Computed values

Q: What does r2SCAN give for zirconium vanadium hydride (ZrV2H3) (C2)?
A: The volume is 9.4 Å³/atom.

Task: estimate the r²SCAN+rVV10 result for Th2AsO5F (P-1).
Answer: formation energy -3.42 eV/atom

Q: What does r2SCAN give for MgPd2Sn intermetallic (Fm-3m)?
A: The density is 8.79 g/cm³, the energy above competing phases is -22 meV/atom and the states at Fermi level is 0.34 per eV per atom.

Task: estimate the Pollmann-Büttner model on r²SCAN+rVV10, with the ions' screening result for cesium potassium antimonide (CsK2Sb) (Fm-3m).
Answer: binding energy of the direct exciton with the ions' screening 0.0201 eV and radius of the direct exciton with the ions' screening 28.8 Å

Task: estimate the r2SCAN result for calcium nickel arsenide (CaNi2As2) (I4/mmm).
Answer: volume 16.3 Å³/atom

Task: estimate the r²SCAN+rVV10 result for Lu4ReTe2 (R-3m).
Answer: density 10.40 g/cm³, energy above competing phases 414 meV/atom, cohesive energy 4.92 eV/atom and states at Fermi level 0.43 per eV per atom

Q: What does r2SCAN give for RbHg(CO3)F (P-6m2)?
A: The volume is 15.3 Å³/atom.

Q: What does r²SCAN, of the electrons alone, at long wavelengths give for Na2Be3Al2F14 (P1)?
A: The birefringence is 0.011 and the refractive index is 1.310.